BeTa2 in I4/mcm, tetragonal by DFT (r2SCAN) -> E_form -0.19 eV atom⁻¹
ordered CdSe0.75S0.25 in Pmn2_1, orthorhombic by r2SCAN+rVV10 -> shear elastic modulus 14 GPa, tensile modulus 40 GPa